First-principles data

According to r2SCAN, CuAl8 (space group I4/mmm) has a shear modulus of 43 GPa and a Young's modulus of 113 GPa. At the r2SCAN level, CsUO3F (space group P21/m) shows a shear modulus of 12 GPa and a Young's modulus of 32 GPa. According to r2SCAN, Ca3BiMn4O12 (space group Pm) has a shear modulus of 91 GPa and a Young's modulus of 236 GPa. At the r2SCAN level, NaGdHgF6 (space group P3) shows a shear modulus of 35 GPa and a Young's modulus of 93 GPa. According to r2SCAN, LaCoB (space group P4/nmm) has a shear modulus of 42 GPa and a Young's modulus of 104 GPa. At the r2SCAN level, AcNi2Ge (space group R-3m) shows a shear modulus of 30 GPa and a Young's modulus of 82 GPa. At the r2SCAN level, NbW4 (space group C2/m) shows a shear modulus of 134 GPa and a Young's modulus of 348 GPa. At the r2SCAN level, Mg7ZnSb8F40 (space group P1) shows a shear modulus of 28 GPa and a Young's modulus of 71 GPa. According to r2SCAN, BaSr5O6 (space group C2/m) has a shear modulus of 54 GPa and a Young's modulus of 135 GPa. According to r2SCAN+rVV10, claudetite (arsenic trioxide) has a shear modulus of 16 GPa and a Young's modulus of 38 GPa. Experimentally, As2O3 (amorphous) has a shear modulus of 4.5 GPa and a Young's modulus of 11.9 GPa. According to r2SCAN, Mn6Fe7 (space group C2/m) has a shear modulus of 56 GPa and a Young's modulus of 143 GPa. According to r2SCAN, ordered Mg0.6Hg0.4Se (space group I-4m2) has a shear modulus of 16 GPa and a Young's modulus of 43 GPa. According to r2SCAN, BaBAsO5 (space group P3121) has a shear modulus of 44 GPa and a Young's modulus of 113 GPa. At the r2SCAN level, BaAg3Al2 (space group Cmcm) shows a shear modulus of 27 GPa and a Young's modulus of 71 GPa. At the r2SCAN level, GdNiAl2 (space group Cmcm) shows a shear modulus of 54 GPa and a Young's modulus of 135 GPa. At the r2SCAN level, MgZr4N5 (space group I4/m) shows a shear modulus of 167 GPa and a Young's modulus of 408 GPa.